Simulation summary

Q: What does r2SCAN+rVV10 give for the etch reaction GaF3(s) + 2 HCOOH(g) → GaF(HCOO)2(g) + 2 HF(g) of bulk GaF3 [R-3c]?
A: The energy of the overall reaction per atom removed is 2.31 eV.

Task: estimate the ωB97M-V//r2SCAN+rVV10 result for the etch reaction AlF3(s) + H(Me2amd)(g) → AlF2(Me2amd)(g) + HF(g) (Me2amd = N,N'-dimethylacetamidinate) of AlF3 bulk [R-3c] (remark: only r2SCAN+rVV10 has a lab check's verdict).
Answer: energy of the overall reaction per atom removed 2.86 eV

Task: estimate the RPBE//r2SCAN+rVV10 result for the reaction Zn* + 2 CH3SH(g) → Zn vacancy holding 2 H + Zn(SCH3)2(g) at a top Zn atom (originally bonded to 3 O) on bare wurtzite ZnO(10-10) (1.34 nm² cell) (remark: r2SCAN+rVV10 missed its lab check on which materials etch).
Answer: energy of the overall reaction per atom removed -0.74 eV

Task: estimate the ωB97M-V//r2SCAN+rVV10 result for the reaction Al* + 3 HCl(g) + 2 CO(g) → Al vacancy holding 3 H + AlCl3(CO)2(g) at a top Al atom (originally bonded to 3 O) on clean α-Al2O3(0001) (surface unit cell of 1.37 nm²) (remark: not checked against measurements; the last uptake includes an O atom's return to its site).
Answer: energy of the overall reaction per atom removed -1.93 eV

Task: estimate the r2SCAN+rVV10 result for the reaction Hf* + 4 Cl* + 2 THF(g) → Hf vacancy + HfCl4(THF)2(g) at a top Hf atom (originally bonded to 4 O and 3 Cl) on chlorinated m-HfO2(-111) with 9.2 Cl/nm² (surface unit cell of 1.31 nm²) (remark: not checked against measurements; includes the strain of a crowded layer; may include a rearrangement of the surface).
Answer: energy of the overall reaction per atom removed -0.43 eV

Q: What does HSE06-D3(BJ)//r2SCAN+rVV10 give for the reaction Ga* + 3 F* + 3 HCOOH(g) → Ga vacancy + Ga(HCOO)3(g) + 3 HF(g) at a top Ga atom (originally bonded to 3 F and 2 O) on fluorinated β-Ga2O3 (010) surface with an F coverage of 11.6 nm⁻² (surface unit cell of 1.37 nm²) (remark: r2SCAN+rVV10 missed its lab check on which materials etch; the surface is metastable, as it has a lower form)?
A: The energy of the overall reaction per atom removed is 3.76 eV.

Q: What does r2SCAN+rVV10 give for the etch reaction 1/2 Fe2O3(s) + 3 Hacac(g) → Fe(acac)3(g) + 1.5 H2O(g) of Fe2O3 bulk [R-3c] (remark: another spin state is close in energy)?
A: The energy of the overall reaction per atom removed is 0.15 eV.

Q: What does HSE06-D3(BJ)//r2SCAN+rVV10 give for the reaction Sn* + 4 Hacac(g) → Sn vacancy holding 4 H + Sn(acac)4(g) at a top Sn atom (originally bonded to 5 O) on SnO2 (rutile, P4₂/mnm, clean (110) surface) (surface unit cell of 1.29 nm²) (remark: r2SCAN+rVV10 missed its lab check on which materials etch; sensitive to the slab's thickness)?
A: The energy of the overall reaction per atom removed is -0.76 eV.

Q: What does RPBE//r2SCAN+rVV10 give for the etch reaction ZrF4(s) + 2 CH4(g) → ZrF2(CH3)2(g) + 2 HF(g) of ZrF4 bulk [C2/c] (remark: only r2SCAN+rVV10 has a lab check's verdict)?
A: The energy of the overall reaction per atom removed is 5.12 eV.

Task: estimate the r2SCAN+rVV10 result for the etch reaction 1/2 Cu2O(s) + Hacac(g) → Cu(acac)(g) + 0.5 H2O(g) of bulk Cu2O [Pn-3m].
Answer: energy of the overall reaction per atom removed 2.02 eV

Q: What does r2SCAN+rVV10 give for the reaction Zr* + 4 F* + 4 HNMe2(g) → Zr vacancy + Zr(NMe2)4(g) + 4 HF(g) at a top Zr atom (originally bonded to already come out onto the surface, 6.4 Å from its site, and has 6 F) on fluorinated monoclinic ZrO2(-111), with 18.0 F per nm² (in a rebuilt form of the surface, 1.33 nm² cell) (remark: this method missed its lab check on which materials etch; the surface has many rebuilt forms, and lower ones may exist; the surface is metastable, as it has a lower form)?
A: The energy of the overall reaction per atom removed is 7.45 eV.

Task: estimate the r2SCAN+rVV10 result for the reaction Ca* + 2 F* + SiBr4(g) → Ca vacancy + CaFBr(g) + SiFBr3(g) at a top Ca atom (originally bonded to 7 F) on (111) surface of CaF2 (surface unit cell of 1.52 nm²) (remark: this method missed its lab check on which materials etch).
Answer: energy of the overall reaction per atom removed 5.62 eV

Task: estimate the r2SCAN+rVV10 result for the reaction Mg* + 2 Cl* + 2 H(Me2amd)(g) → Mg vacancy + Mg(Me2amd)2(g) + 2 HCl(g) (Me2amd = N,N'-dimethylacetamidinate) at a top Mg atom (originally bonded to 5 Cl) on (10-14) surface of MgCl2 (surface unit cell of 1.56 nm²) (remark: this method missed its lab check on which materials etch).
Answer: energy of the overall reaction per atom removed 3.96 eV

Task: estimate the RPBE//r2SCAN+rVV10 result for the reaction In* + 3 HCl(g) + 2 NH3(g) → In vacancy holding 3 H + InCl3(NH3)2(g) at a top In atom (originally bonded to 5 O) on adsorbate-free In2O3(111) (bixbyite) (surface unit cell of 1.78 nm²) (remark: not checked against measurements).
Answer: energy of the overall reaction per atom removed -3.10 eV

Task: estimate the rev-vdW-DF2//r2SCAN+rVV10 result for the etch reaction LiF(s) + PMe3(g) → LiF(PMe3)(g) of bulk LiF [Fm-3m] (remark: only r2SCAN+rVV10 has a lab check's verdict).
Answer: energy of the overall reaction per atom removed 2.06 eV

Q: What does r2SCAN+rVV10 give for the etch reaction MgF2(s) + 2 PMe3(g) → MgF2(PMe3)2(g) of bulk MgF2 [P42/mnm]?
A: The energy of the overall reaction per atom removed is 2.38 eV.

Q: What does ωB97M-V//r2SCAN+rVV10 give for the etch reaction SnF4(s) + pyridine(g) → SnF4(py)(g) (py = pyridine) of SnF4 bulk [I4/mmm] (remark: only r2SCAN+rVV10 has a lab check's verdict)?
A: The energy of the overall reaction per atom removed is 0.60 eV.

Task: estimate the rev-vdW-DF2//r2SCAN+rVV10 result for the etch reaction ZrF4(s) + 3 C2H6(g) → ZrF(C2H5)3(g) + 3 HF(g) of bulk ZrF4 [C2/c] (remark: only r2SCAN+rVV10 has a lab check's verdict).
Answer: energy of the overall reaction per atom removed 9.35 eV

Task: estimate the RPBE//r2SCAN+rVV10 result for the reaction Sc* + 3 F* + 2 HCl(g) → Sc vacancy + ScFCl2(g) + 2 HF(g) at a top Sc atom (originally bonded to 6 F) on ScF3(100) at its sixfold site (1.62 nm² cell) (remark: r2SCAN+rVV10 missed its lab check on which materials etch; includes a rearrangement of the surface; the vacancy's form may be peculiar to r2SCAN+rVV10).
Answer: energy of the overall reaction per atom removed 4.51 eV

Task: estimate the r2SCAN+rVV10 result for the etch reaction YF3(s) + 3 Hacac(g) → Y(acac)3(g) + 3 HF(g) of YF3 bulk [Pnma].
Answer: energy of the overall reaction per atom removed 3.43 eV

Q: What does RPBE//r2SCAN+rVV10 give for the etch reaction LaF3(s) + 2 CH3OH(g) → LaF(OCH3)2(g) + 2 HF(g) of LaF3 bulk [P-3c1] (remark: only r2SCAN+rVV10 has a lab check's verdict)?
A: The energy of the overall reaction per atom removed is 3.72 eV.

Q: What does rev-vdW-DF2//r2SCAN+rVV10 give for the reaction Zr* + 4 F* + HNMe2(g) → Zr vacancy + ZrF3(NMe2)(g) + HF(g) at a top Zr atom (originally bonded to already come out onto the surface, 6.4 Å from its site, and has 6 F) on fluorinated (-111) facet of m-ZrO2 carrying 18.0 F per square nanometre (reconstructed surface, 1.33 nm² cell) (remark: r2SCAN+rVV10 missed its lab check on which materials etch; the surface has many rebuilt forms, and lower ones may exist; the surface is metastable, as it has a lower form)?
A: The energy of the overall reaction per atom removed is 3.10 eV.

Task: estimate the r2SCAN+rVV10 result for the reaction Al* + 3 F* + Hacac(g) → Al vacancy + AlF2(acac)(g) + HF(g) at a top Al atom (originally bonded to 4 F and 2 O) on AlOF in amorphous form (reconstructed surface, 1.39 nm² cell) (remark: this method missed its lab check on which materials etch; one site of one small amorphous model).
Answer: energy of the overall reaction per atom removed 4.39 eV

Task: estimate the r2SCAN+rVV10 result for the reaction Ni* + 2 Cl* + Htfac(g) → Ni vacancy + NiCl(tfac)(g) + HCl(g) (tfac = trifluoroacetylacetonate) at a top Ni atom (originally bonded to 5 Cl) on (10-14) surface of NiCl2 (surface unit cell of 1.44 nm²) (remark: this method missed its lab check on which materials etch).
Answer: energy of the overall reaction per atom removed 3.16 eV